Computed values

## a-Si3N4 (F: 4.3 nm⁻², NH: 4.3 nm⁻²), reaction MoCl5 → MoCl4* + Cl* (opening one of the surface's Si-N bonds), 1.16 nm² periodic slab model
r²SCAN+rVV10 results
remark: this method missed its lab check on barriers; its edge-sharing tetrahedra may be unusually reactive; one patch of a glass that a learned potential made; the slab has a lower form
activation barrier relative to the adsorbed state: 0.53 eV
energy of the transition state with respect to the separated reactants: -0.46 eV